DFT results

CdAlSiN₃ in P2₁, monoclinic | optB88-vdW | calculated E_gap 2.15 eV
ordered Ba₀.₂₅Sr₀.₇₅O₂ in Immm, orthorhombic | r2SCAN meta-GGA | mean bond length at the Sr site for 10-fold coordination 2.640 angstrom
ordered Sr₀.₅Ba₀.₅CuAs in P3̄m1, trigonal | PET-OMat-S (machine-learned potential) | bulk elastic modulus 54 GPa
CaAg₂La in Fm3̄m, cubic | r2SCAN meta-GGA | density of states within about 0.2 eV of the Fermi energy 0.764 states/eV per atom | mean carrier speed at the Fermi energy 4.394 10⁵ m/s | direction-averaged ω_p 4.431 eV | bulk resistivity × MFP, directional mean 12.89 10⁻¹⁶ Ω m²
PdAgO2 in Pmmm, -1% biaxial strain in the (001) plane | HSE06 hybrid DFT | calculated E_gap 0.00 eV
RbCdP in P4/nmm, tetragonal | r²SCANh | calculated minimum vertical band gap 1.444 eV
Ti₆Ga₂BC in Fm3̄m, cubic | rVV10 | density of states within about 0.4 eV of the Fermi energy 0.670 states/eV per atom | E_mix (ref. Ti₃GaC and Ti₃GaB, both Pm3̄m) -2.667 meV/atom
ordered Sn₀.₅Ge₀.₅S₀.₇₅Se₀.₂₅ in Cm, monoclinic, -1% biaxial strain in the (001) plane | r2SCAN meta-GGA (remark: doubtful: it relaxed to a cell whose proportions differ from the given one's by over 8%) | lowest Γ-point phonon frequency excluding acoustic modes (imaginary reported as negative) 57.72 cm⁻¹